First-principles data

Within HSE06 on r²SCAN geometries, a Zn atom (bonded to 4 O; to 5 O without the defect; 2.44 Å from the defect) at an O vacancy holding one H (charge +1; as H on metal; the missing O was bonded to 2 Ga and 1 Zn; nearest metals Ga at 1.9 Å, Zn at 2.4 Å, Ga at 2.9 Å, Ga at 3.0 Å and In at 3.5 Å) in glassy InGaZnO4 (remark: such values missed their lab check; a learned potential made the glass) is found to have a ⁶⁷Zn quadrupolar coupling constant C_Q of 27.1 MHz.